DFT results

When Ba4Zn5Bi (C2/m) is calculated with DFT-PBEsol, the bulk modulus is 25 GPa. When ZnSnSb2 (I-42d) (+1.2% biaxial strain in the (001) plane) is calculated with DFT (r2SCAN), the (001) out-of-plane strain is -1.157 %. When GaAlPSb (P-4m2) (at 6 GPa) is calculated with DFT (r2SCAN), the ΔV/V is -7.181 %. When TiRuPdPt (Pmmm) is calculated with BEEF-vdW, the enthalpy of formation is -0.51 eV per atom.